DFT results

With PBE0-D3(BJ)/SMD//B3LYP-D4, we obtain for the reaction in water of the HF$_{2}$⁻ anion with the silicon nitride model compound SiF$_{3}$-NHSiH$_{3}$ to break the Si–N bond (no further explicit waters, etchant at 1 mol/L, associative path) (remark: this method missed its lab check; with so few waters the separated reactants lie too high, so the etchant seems too reactive) a relative Gibbs energy of the pre-reactive complex (25 °C, separated reactants as zero) of 10.0 kJ/mol, a ΔG‡(TS1) vs. separated reactants (Si–F formation, 25 °C) of 17.0 kJ/mol, a G$_{rel}$ of the 1st intermediate (adduct, T = 25 °C, referenced to separated reactants) of -26.6 kJ/mol, a relative Gibbs energy of TS2 (Si-F formation and H transfer, 25 °C, separated reactants = 0) of 11.7 kJ/mol, a G$_{rel}$ of intermediate 2 (adduct, 25 °C, reference: reactants at infinite separation) of -88.2 kJ/mol and a ΔG of the product complex vs. separated reactants (25 °C) of -66.9 kJ/mol.
With ωB97M-V/C-PCM//B3LYP-D4, we obtain for aqueous-phase Si–N bond rupture by the OH⁻ ion at a corner SiF-NH linkage (silicon nitride modelled as a Si$_{4}$(NH)$_{6}$ cage with H on its other corners) (with 3 extra explicit water molecules and 1 M etchant, via an associative route) (remark: this method missed its lab check) a relative Gibbs energy of the pre-reactive complex (25 °C, separated reactants as zero) of 34.3 kJ/mol, a ΔG‡(TS1) vs. separated reactants (Si–O formation, 25 °C) of 51.3 kJ/mol, a G$_{rel}$ of the 1st intermediate (adduct, T = 25 °C, referenced to separated reactants) of -9.8 kJ/mol, a ΔG of TS2 vs. separated reactants (H transfer, 25 °C) of 3.5 kJ/mol, a G$_{rel}$ of intermediate 2 (adduct, 25 °C, reference: reactants at infinite separation) of -5.8 kJ/mol and a free energy at 25 °C of the third activated complex (cleavage of the Si-N bond) with the separated reactants taken as zero of -1.8 kJ/mol.
With ωB97M-V/SMD//B3LYP-D4, we obtain for the aqueous cleavage of the Sn-O bond of Sn(OH)3-OGa(OH)2(H2O) (a cluster model of an oxide of In, Ga, Zn or Sn, such as IGZO or ITO) by HF with H3O⁺ (reactants plus 3 explicit H2O, preformed etchant complex conc. 1 M, incoming group attaches to the metal first) (remark: this method missed its lab check; includes the metal's uptake of water; the metal may hold too few waters; forms with a further bridge, which can be much lower, were left out) a relative Gibbs energy of the pre-reactive complex (25 °C, separated reactants as zero) of -85.1 kJ/mol, a ΔG‡(TS1) vs. separated reactants (Sn–F formation, 25 °C) of -56.0 kJ/mol, a ΔG(INT1) at 25 °C relative to separated reactants (scissile bond intact, incoming non-water ligand coordinated to the metal) of -119.0 kJ/mol, a Gibbs free energy of the second intermediate (bond intact, new non-water ligand on the metal) relative to the separated reactants at 25 °C of -64.3 kJ/mol, a free energy at 25 °C of the third activated complex (cleavage of the Sn-O bond) with the separated reactants taken as zero of -61.0 kJ/mol and a ΔG of the product complex vs. separated reactants (25 °C) of -111.3 kJ/mol.
Calculations on the aqueous cleavage of the Si-Si bond of Si(SiH3)2(OH)-SiH3 (a cluster model of silicon) by HCl (3 further explicit waters, etchant at 1 mol/L, its parts already together, direct path with no adduct) with PBE0-D3(BJ)/SMD//B3LYP-D4 (remark: this method missed its lab check) yield a relative Gibbs energy of the pre-reactive complex (25 °C, separated reactants as zero) of 9.9 kJ/mol, a Gibbs free energy of the transition state (Si–Cl formation, Si–Si cleavage and 2 H transfers) relative to the separated reactants at 25 °C of 122.1 kJ/mol and a ΔG of the product complex vs. separated reactants (25 °C) of -34.3 kJ/mol.
With ωB97M-V/SMD//B3LYP-D4, we obtain for the aqueous cleavage of the Ge-Te bond of GeH2(OH)-TeGeH3 (a cluster model of GeTe) by water (3 further explicit waters, in pure water, direct path with no adduct) (remark: this method missed its lab check) a relative Gibbs energy of the pre-reactive complex (25 °C, separated reactants as zero) of 15.0 kJ/mol, a ΔG(separated reactants → TS, 25 °C) for concerted Ge–O formation, Ge–Te cleavage and H transfer of 67.7 kJ/mol and a ΔG of the product complex vs. separated reactants (25 °C) of 53.3 kJ/mol.
Calculations on the aqueous cleavage of the Si-O bond of Si(OSiH3)2(OH)-OH (a cluster model of SiO2) by HF (3 further explicit waters, etchant at 1 mol/L, associative path) with r2SCAN-D4/SMD//B3LYP-D4 (remark: this method missed its lab check) yield a relative Gibbs energy of the pre-reactive complex (25 °C, separated reactants as zero) of 8.9 kJ/mol, a Gibbs free energy of the first transition state (Si-F bond formation and H transfer) relative to the separated reactants at 25 °C of 48.5 kJ/mol, a G$_{rel}$ of the 1st intermediate (adduct, T = 25 °C, referenced to separated reactants) of 35.6 kJ/mol, a Gibbs free energy of TS2 (2 H transfers) relative to the separated reactants at 25 °C of 42.6 kJ/mol, a G$_{rel}$ of intermediate 2 (adduct, 25 °C, reference: reactants at infinite separation) of 20.7 kJ/mol and a free energy at 25 °C of the third activated complex (cleavage of the Si-O bond) with the separated reactants taken as zero of 35.1 kJ/mol.
Calculations on the aqueous cleavage of the In-O bond of In(OH)2(H2O)-OSn(OH)3 (a cluster model of an oxide of In, Ga, Zn or Sn, such as IGZO or ITO) by HF2⁻ (plus 3 explicit H2O, etchant conc. 1 M, route beginning with attachment of the incoming group to the metal) with ωB97M-V/C-PCM//B3LYP-D4 (remark: this method missed its lab check; includes the metal's uptake of water; the metal may hold too few waters; forms with a further bridge, which can be much lower, were left out) yield a relative Gibbs energy of the pre-reactive complex (25 °C, separated reactants as zero) of -73.2 kJ/mol, a ΔG‡(TS1) vs. separated reactants (In–F formation, 25 °C) of -62.1 kJ/mol, a ΔG(INT1) at 25 °C relative to separated reactants (scissile bond intact, incoming non-water ligand coordinated to the metal) of -132.6 kJ/mol, a G$_{rel}$(TS2) at 25 °C (In–F bond making, isolated reactants = 0) of -95.3 kJ/mol, a Gibbs free energy of the second intermediate (bond intact, new non-water ligand on the metal) relative to the separated reactants at 25 °C of -129.2 kJ/mol and a ΔG of the product complex vs. separated reactants (25 °C) of -98.7 kJ/mol.
With PBE0-D3(BJ)/SMD//B3LYP-D4, we obtain for the aqueous cleavage of the Si-O bond of SiF3-OGe(OH)3 (a cluster model of SiGe's oxide) by water (helped by H3PO4) (with 3 extra explicit water molecules and 1 M etchant, via an associative route) (remark: this method missed its lab check) a relative Gibbs energy of the pre-reactive complex (25 °C, separated reactants as zero) of 22.7 kJ/mol, a ΔG‡(TS1) vs. separated reactants (Si–O formation, 25 °C) of 31.7 kJ/mol, a G$_{rel}$ of the 1st intermediate (adduct, T = 25 °C, referenced to separated reactants) of -2.1 kJ/mol, a G$_{rel}$(TS2) at 25 °C (Si–O bond making, isolated reactants = 0) of 32.4 kJ/mol, a G$_{rel}$ of intermediate 2 (adduct, 25 °C, reference: reactants at infinite separation) of 21.4 kJ/mol and a G$_{rel}$ of the 3rd TS (Si–O bond scission with H transfer, T = 25 °C, zero at isolated reactants) of 42.1 kJ/mol.
Calculations on the aqueous cleavage of the Si-O bond of Si(OH)3-OCH3 (a cluster model of deposited SiO2) by OH⁻ (with 3 extra explicit water molecules and 1 M etchant, via an associative route) with DLPNO-CCSD(T)/CBS//B3LYP-D4 plus ωB97M-V/SMD solvation (remark: this method missed its lab check) yield a relative Gibbs energy of the pre-reactive complex (25 °C, separated reactants as zero) of -9.0 kJ/mol, a ΔG‡(TS1) vs. separated reactants (Si–O formation, 25 °C) of 42.0 kJ/mol, a free energy ΔG of the reaction intermediate referenced to infinitely separated reactants (adduct, 25 °C) of 3.2 kJ/mol, a ΔG$_{TS2}$ relative to the free reactants (Si-O breaking, T = 25 °C) of 35.2 kJ/mol and a ΔG of the product complex vs. separated reactants (25 °C) of -11.8 kJ/mol.
With r2SCAN-D4/SMD//B3LYP-D4, we obtain for Si–H bond cleavage in SiF$_{3}$-H by F⁻ in aqueous solution (with 3 extra explicit water molecules and 1 M etchant, via an associative route) (remark: this method missed its lab check) a relative Gibbs energy of the pre-reactive complex (25 °C, separated reactants as zero) of 24.6 kJ/mol, a G$_{rel}$ of the 1st intermediate (adduct, T = 25 °C, referenced to separated reactants) of -34.7 kJ/mol, a G$_{rel}$(TS2) at 25 °C (Si–O bond making, isolated reactants = 0) of -15.7 kJ/mol, a G$_{rel}$ of intermediate 2 (adduct, 25 °C, reference: reactants at infinite separation) of -22.8 kJ/mol, a Gibbs energy of the third transition state relative to the separated reactants (Si-H breaks and 3 H transfers, 25 °C) of 19.0 kJ/mol and a ΔG of the product complex vs. separated reactants (25 °C) of -125.3 kJ/mol.
With r2SCAN-D4/SMD//B3LYP-D4, we obtain for the attack of aqueous HF on Ge(SiH$_{3}$)$_{2}$(OH)–H (molecular model of SiGe) with Ge–H bond rupture (with 3 extra explicit water molecules and 1 M etchant, via an associative route) (remark: this method missed its lab check) a relative Gibbs energy of the pre-reactive complex (25 °C, separated reactants as zero) of 14.7 kJ/mol, a Gibbs free energy of the first transition state (Ge-F bond formation and 4 H transfers) relative to the separated reactants at 25 °C of 52.8 kJ/mol, a free energy ΔG of the reaction intermediate referenced to infinitely separated reactants (adduct, 25 °C) of 11.7 kJ/mol, a Gibbs free energy of TS2 (Ge–H cleavage and 4 H transfers) relative to the separated reactants at 25 °C of 104.7 kJ/mol and a ΔG of the product complex vs. separated reactants (25 °C) of -3.8 kJ/mol.
Calculations on the aqueous cleavage of the Si-N bond of Si(OSiH3)2(NH2)-NHSiH3 (a cluster model of silicon oxynitride) by OH⁻ (3 further explicit waters, etchant at 1 mol/L, associative path) with LC-ωPBE-D3(BJ)/SMD//B3LYP-D4 (remark: this method missed its lab check) yield a relative Gibbs energy of the pre-reactive complex (25 °C, separated reactants as zero) of 36.2 kJ/mol, a ΔG‡(TS1) vs. separated reactants (Si–O formation, 25 °C) of 55.7 kJ/mol, a G$_{rel}$ of the 1st intermediate (adduct, T = 25 °C, referenced to separated reactants) of 17.2 kJ/mol, a ΔG of TS2 vs. separated reactants (H transfer, 25 °C) of 47.5 kJ/mol, a G$_{rel}$ of intermediate 2 (adduct, 25 °C, reference: reactants at infinite separation) of 42.7 kJ/mol and a free energy at 25 °C of the third activated complex (cleavage of the Si-N bond) with the separated reactants taken as zero of 48.0 kJ/mol.
Calculations on acetic acid-induced Al–N scission in Al(OH)$_{2}$(H$_{2}$O)-NHAl(OH)$_{2}$(H$_{2}$O) (a cluster mimicking AlN) in aqueous medium (plus 3 explicit H2O, etchant conc. 1 M, route beginning with attachment of the incoming group to the metal) with LC-ωPBE-D3(BJ)/SMD//B3LYP-D4 (remark: this method missed its lab check; includes the metal's uptake of water; the metal may hold too few waters; forms with a further bridge, which can be much lower, were left out) yield a relative Gibbs energy of the pre-reactive complex (25 °C, separated reactants as zero) of -5.5 kJ/mol, a ΔG‡(TS1) vs. separated reactants (Al–O formation, 25 °C) of 13.9 kJ/mol, a relative free energy of the pre-cleavage intermediate carrying a new non-aqua ligand on the metal (25 °C, sum of isolated reactants set to zero) of -17.8 kJ/mol, a free energy of the second transition state (Al–N bond breaking and hydrogen transfer) with respect to the isolated reactants at 25 °C of 38.0 kJ/mol and a ΔG of the product complex vs. separated reactants (25 °C) of -41.6 kJ/mol.
With LC-ωPBE-D3(BJ)/SMD//B3LYP-D4, we obtain for the aqueous cleavage of the Zn-O bond of Zn(OH)(H2O)2-OGa(OH)2(H2O) (a cluster model of an oxide of In, Ga, Zn or Sn, such as IGZO or ITO) by H2O2 (keeping its O-O bond) (plus 3 explicit H2O, etchant conc. 1 M, route beginning with attachment of the incoming group to the metal) (remark: this method missed its lab check; includes the metal's uptake of water; the metal may hold too few waters; forms with a further bridge, which can be much lower, were left out) a relative Gibbs energy of the pre-reactive complex (25 °C, separated reactants as zero) of 1.5 kJ/mol, a Gibbs free energy of the first transition state (Zn-O bond formation and 2 H transfers) relative to the separated reactants at 25 °C of 16.6 kJ/mol, a relative free energy of the pre-cleavage intermediate carrying a new non-aqua ligand on the metal (25 °C, sum of isolated reactants set to zero) of 4.9 kJ/mol, a ΔG$_{TS2}$ relative to the free reactants (Zn-O breaking, T = 25 °C) of 17.4 kJ/mol and a ΔG of the product complex vs. separated reactants (25 °C) of 15.7 kJ/mol.
With LC-ωPBE-D3(BJ)/SMD//B3LYP-D4, we obtain for Ge–N bond cleavage in Ge(OH)$_{3}$-NH$_{2}$ (a cluster model of an oxidized germanium nitride surface) by H$_{3}$PO$_{4}$ in aqueous solution (with 3 extra explicit water molecules and 1 M etchant, via an associative route) (remark: this method missed its lab check) a relative Gibbs energy of the pre-reactive complex (25 °C, separated reactants as zero) of -5.4 kJ/mol, a ΔG‡(TS1) vs. separated reactants (Ge–O formation, 25 °C) of 6.0 kJ/mol, a free energy ΔG of the reaction intermediate referenced to infinitely separated reactants (adduct, 25 °C) of -38.1 kJ/mol, a ΔG$_{TS2}$ relative to the free reactants (Ge-N breaking, T = 25 °C) of 7.4 kJ/mol and a ΔG of the product complex vs. separated reactants (25 °C) of -43.9 kJ/mol.
Calculations on the oxidation of the Si-Si bond in the SiGe cluster model SiH$_{2}$(OH)-Si(GeH$_{3}$)$_{3}$ by aqueous H$_{2}$O$_{2}$ (3 extra explicit H2O, [etchant] = 1 M, multistep oxidation pathway) with ωB97M-V/C-PCM//B3LYP-D4 (remark: this method missed its lab check) yield a relative Gibbs energy of the pre-reactive complex (25 °C, separated reactants as zero) of 30.2 kJ/mol, a G$_{rel}$ of the 1st intermediate (adduct, T = 25 °C, referenced to separated reactants) of 86.7 kJ/mol, a G$_{rel}$ of intermediate 2 (adduct, 25 °C, reference: reactants at infinite separation) of 43.4 kJ/mol, a Gibbs energy of the third transition state relative to the separated reactants (Si-O forms, Si-Si breaks, O-O breaks and 2 H transfers, 25 °C) of 93.4 kJ/mol and a ΔG of the product complex vs. separated reactants (25 °C) of -477.2 kJ/mol.